{"compound": "monoclinic C₃H₁₀Br₃HgN", "space_group": "P2₁/c", "method": "r2SCAN+rVV10", "shear modulus of elasticity [GPa]": 4.5, "Young's modulus [GPa]": 12.0, "Poisson ratio": 0.32, "calculated density [g/cm3]": 3.37, "bulk modulus [GPa]": 11.0, "universal anisotropic index": 0.67}